Simulation summary

Formula	Space group	Functional	Result
Dy5Si3C	P63/mcm	DFT (r2SCAN)	ħω_p (intraband, unscreened) 1.97 eV; lowest principal unscreened plasma frequency 1.19 eV; energy of the lowest plasmon mode 14.98 eV; percentage of solar radiation absorbed by an opaque slab 53 %; T_vis of a 10 nm film 28 %; bandwidth of hyperbolic dispersion 0.00 eV
YTiGe	I4/mmm	DFT (r2SCAN)	ħω_p (intraband, unscreened) 2.62 eV; lowest principal unscreened plasma frequency 1.84 eV; energy of the lowest plasmon mode 15.50 eV; percentage of solar radiation absorbed by an opaque slab 53 %; T_vis of a 10 nm film 26 %; bandwidth of hyperbolic dispersion 0.00 eV
SrIrGe3	I4mm, no. 107	DFT (r2SCAN)	ħω_p (intraband, unscreened) 4.09 eV; lowest principal unscreened plasma frequency 3.74 eV; energy of the lowest plasmon mode 16.00 eV; quasi-static Q_LSPR (−ε1/ε2) at 633 nm 0.61; percentage of solar radiation absorbed by an opaque slab 41 %; T_vis of a 10 nm film 36 %
FeRuRhSn	F-43m, no. 216	DFT (r2SCAN)	ħω_p (intraband, unscreened) 4.08 eV; energy of the lowest plasmon mode 8.88 eV; percentage of solar radiation absorbed by an opaque slab 47 %; T_vis of a 10 nm film 16 %; average interband ε₂ between 800 and 2500 nm 15
HfTiAs2	P-6m2, no. 187	DFT (r2SCAN)	ħω_p (intraband, unscreened) 2.49 eV; lowest principal unscreened plasma frequency 1.89 eV; energy of the lowest plasmon mode 19.21 eV; quasi-static Q_LSPR (−ε1/ε2) at 633 nm 0.11; percentage of solar radiation absorbed by an opaque slab 47 %; T_vis of a 10 nm film 34 %
Mn5SiP2	Immm	DFT (r2SCAN)	ħω_p (intraband, unscreened) 3.10 eV; energy of the lowest plasmon mode 19.26 eV; percentage of solar radiation absorbed by an opaque slab 45 %; T_vis of a 10 nm film 28 %; average interband ε₂ between 800 and 2500 nm 37
Pt2Sn3	P6_3/mmc, no. 194	DFT (r2SCAN)	ħω_p (intraband, unscreened) 5.66 eV; lowest principal unscreened plasma frequency 4.09 eV; energy of the lowest plasmon mode 14.89 eV; quasi-static Q_LSPR (−ε1/ε2) at 633 nm 0.10; percentage of solar radiation absorbed by an opaque slab 37 %; T_vis of a 10 nm film 19 %
Ca4YPt5	P4/mmm, no. 123	DFT (r2SCAN)	ħω_p (intraband, unscreened) 4.74 eV; lowest principal unscreened plasma frequency 4.45 eV; energy of the lowest plasmon mode 10.65 eV; quasi-static Q_LSPR (−ε1/ε2) at 633 nm 1.1; percentage of solar radiation absorbed by an opaque slab 33 %; T_vis of a 10 nm film 36 %